First-principles data

formula & symmetry & case & theory & remark & result \\
\hline
Sr2SnO2S2 & C2/m & (010) surface, 9.5 Å film & DFT-HSE06 & - & mean distance to the closest neighbouring atom 2.254 Å; geometric slab thickness excluding atomic radii 8.456 Å; minimum interatomic distance 1.924 Å \\
Pt$_{2}$B & - & film, in (010) orientation,, about 8 Å thick, with nickel in place of the outermost platinum & DFT-PBEsol & - & mean distance to the closest neighbouring atom 2.072 Å; thickness between the outermost atoms 6.304 Å; nearest-neighbour distance from a substitution site to the rest of the slab 2.006 Å \\
Pd3Ni & - & (0001) film, about 9 Å thick, with Co for the outermost Pd & DFT-PBEsol & - & mean distance to the closest neighbouring atom 2.456 Å; thickness between the outermost atoms 6.275 Å; nearest-neighbour distance from a substitution site to the rest of the slab 2.413 Å \\
α-CTa2 & P-3m1 & (11-20) surface, 4.6 Å film & DFT-r2SCAN & - & mean distance to the closest neighbouring atom 2.101 Å; geometric slab thickness excluding atomic radii 3.006 Å; minimum interatomic distance 2.068 Å \\
VNiGe & P2$_{1}$/m & (010)-oriented surface, 10.1 Å thick layer & DFT-r2SCAN & - & mean distance to the closest neighbouring atom 2.380 Å; geometric slab thickness excluding atomic radii 8.342 Å; minimum interatomic distance 2.332 Å \\
Ca2NbN3 & C2/c & (001) surface, 5.3 Å film & DFT-HSE06 & - & mean distance to the closest neighbouring atom 2.030 Å; geometric slab thickness excluding atomic radii 4.785 Å; minimum interatomic distance 1.857 Å \\
Ta$_{3}$Nb$_{5}$ & P4/mmm & (110)-oriented surface, 11.6 Å thick layer & DFT-r2SCAN & - & mean distance to the closest neighbouring atom 2.781 Å; geometric slab thickness excluding atomic radii 9.245 Å; minimum interatomic distance 2.729 Å \\
V$_{4}$AuAlC$_{2}$ & P$\bar{6}$m2 & (11$\bar{2}$0)-oriented surface, 4.3 Å thick layer & DFT-r2SCAN & - & mean distance to the closest neighbouring atom 2.115 Å; geometric slab thickness excluding atomic radii 3.366 Å; minimum interatomic distance 1.912 Å \\
Ag$_{2}$GeS$_{2}$Te & Imm2 & (010)-oriented surface, 5.9 Å thick layer & DFT-HSE06 & - & mean distance to the closest neighbouring atom 2.356 Å; geometric slab thickness excluding atomic radii 3.884 Å; minimum interatomic distance 2.181 Å \\
SrGaN & P4/nmm & (110) surface, 10.7 Å film & DFT-r2SCAN & - & mean distance to the closest neighbouring atom 2.090 Å; geometric slab thickness excluding atomic radii 8.090 Å; minimum interatomic distance 1.831 Å \\
SrCuO4 & P-1 & (001) surface, 18.4 Å film & DFT-r2SCAN & - & mean distance to the closest neighbouring atom 1.736 Å; geometric slab thickness excluding atomic radii 17.09 Å; minimum interatomic distance 1.298 Å \\
Sn$_{2}$S$_{3}$Te & C2/m & nanosheet, 2L & HSE06+D3 & - & mean distance to the closest neighbouring atom 2.619 Å; thickness between the outermost atoms 10.14 Å; mean interlayer spacing ⟨d⟩ 6.429 Å \\
YbZnSn & P6$_{3}$mc & (10$\bar{1}$0)-oriented surface, 15.9 Å thick layer & DFT-r2SCAN & - & mean distance to the closest neighbouring atom 2.850 Å; geometric slab thickness excluding atomic radii 14.92 Å; minimum interatomic distance 2.736 Å \\
InAl$_{2}$P$_{2}$Sb & P3m1 & (11$\bar{2}$0)-oriented surface, 4.1 Å thick layer & DFT-r2SCAN & - & mean distance to the closest neighbouring atom 2.392 Å; geometric slab thickness excluding atomic radii 3.349 Å; minimum interatomic distance 2.286 Å \\
NaGaSi & P6$_{3}$/mmc & (11$\bar{2}$0)-oriented surface, 6.1 Å thick layer & DFT-r2SCAN & - & mean distance to the closest neighbouring atom 2.565 Å; geometric slab thickness excluding atomic radii 4.697 Å; minimum interatomic distance 2.294 Å \\
CaPtZn$_{3}$ & Cmcm & (110)-oriented surface, 10.3 Å thick layer & DFT-r2SCAN & - & mean distance to the closest neighbouring atom 2.582 Å; geometric slab thickness excluding atomic radii 8.284 Å; minimum interatomic distance 2.450 Å \\
Ca2AuBi & Fm-3m & (110) surface, 7.9 Å film & DFT-r2SCAN & - & mean distance to the closest neighbouring atom 3.167 Å; geometric slab thickness excluding atomic radii 5.703 Å; minimum interatomic distance 3.062 Å \\
Ho2O3 & P-3m1 & (11-20) surface, 5.4 Å film & DFT-PBEsol & not the ground state & mean distance to the closest neighbouring atom 2.168 Å; geometric slab thickness excluding atomic radii 3.837 Å; minimum interatomic distance 2.080 Å \\
Sc$_{5}$ZrN$_{6}$ & C2/m & (010)-oriented surface, 4.8 Å thick layer & DFT-PBEsol & - & mean distance to the closest neighbouring atom 2.181 Å; geometric slab thickness excluding atomic radii 3.004 Å; minimum interatomic distance 2.176 Å \\
YRu$_{2}$Ge$_{2}$ & I4/mmm & (100)-oriented surface, 4.2 Å thick layer & DFT-r2SCAN & - & mean distance to the closest neighbouring atom 2.539 Å; geometric slab thickness excluding atomic radii 2.971 Å; minimum interatomic distance 2.501 Å \\
Ti$_{3}$In & Pm$\bar{3}$m & (111)-oriented surface, 7.1 Å thick layer & DFT-r2SCAN & - & mean distance to the closest neighbouring atom 2.871 Å; geometric slab thickness excluding atomic radii 5.146 Å; minimum interatomic distance 2.852 Å \\
Sc4PtCu2Ga & R-3m & (10-10) surface, 6.6 Å film & DFT-r2SCAN & - & mean distance to the closest neighbouring atom 2.690 Å; geometric slab thickness excluding atomic radii 5.330 Å; minimum interatomic distance 2.528 Å \\
TaNbN$_{2}$ & P$\bar{6}$m2 & (11$\bar{2}$0)-oriented surface, 8.8 Å thick layer & DFT-r2SCAN & - & mean distance to the closest neighbouring atom 2.149 Å; geometric slab thickness excluding atomic radii 7.216 Å; minimum interatomic distance 2.036 Å \\
La$_{2}$ZnCrO$_{6}$ & R$\bar{3}$ & (11$\bar{2}$0)-oriented surface, 8.3 Å thick layer & DFT-r2SCAN & - & mean distance to the closest neighbouring atom 1.971 Å; geometric slab thickness excluding atomic radii 7.622 Å; minimum interatomic distance 1.757 Å \\
Pb$_{3}$Sn$_{2}$SeTe$_{4}$ & I4/mmm & (110)-oriented surface, 12.6 Å thick layer & DFT-HSE06 & - & mean distance to the closest neighbouring atom 2.957 Å; geometric slab thickness excluding atomic radii 9.856 Å; minimum interatomic distance 2.812 Å \\
Au2Pd3Sn2 & C2/m & (001) surface, 19.6 Å film & DFT-r2SCAN & - & mean distance to the closest neighbouring atom 2.741 Å; geometric slab thickness excluding atomic radii 18.13 Å; minimum interatomic distance 2.697 Å \\
Fe$_{2}$CoNi$_{4}$ & I4/mmm & (110)-oriented surface, 3.5 Å thick layer & DFT-r2SCAN & - & mean distance to the closest neighbouring atom 2.369 Å; geometric slab thickness excluding atomic radii 1.982 Å; minimum interatomic distance 2.319 Å \\
Ca$_{4}$AuSnN$_{2}$ & Amm2 & (010)-oriented surface, 8.7 Å thick layer & DFT-r2SCAN & - & mean distance to the closest neighbouring atom 2.420 Å; geometric slab thickness excluding atomic radii 7.337 Å; minimum interatomic distance 2.179 Å \\
Sc8C2N3 & C2/m & (110) surface, 5.5 Å film & DFT-r2SCAN & - & mean distance to the closest neighbouring atom 2.146 Å; geometric slab thickness excluding atomic radii 4.341 Å; minimum interatomic distance 2.096 Å \\
Au$_{4}$InSnSb$_{2}$ & I4/mmm & (100)-oriented surface, 5.6 Å thick layer & DFT-r2SCAN & - & mean distance to the closest neighbouring atom 2.772 Å; geometric slab thickness excluding atomic radii 3.118 Å; minimum interatomic distance 2.749 Å \\
Al$_{2}$Si$_{2}$O$_{7}$ & C2/m & (010)-oriented surface, 8.1 Å thick layer & DFT-HSE06 & - & mean distance to the closest neighbouring atom 1.660 Å; geometric slab thickness excluding atomic radii 6.883 Å; minimum interatomic distance 1.607 Å \\
W$_{4}$Mo$_{4}$Cr & Fmmm & (110)-oriented surface, 8.0 Å thick layer & DFT-r2SCAN & - & mean distance to the closest neighbouring atom 2.530 Å; geometric slab thickness excluding atomic radii 6.897 Å; minimum interatomic distance 2.317 Å \\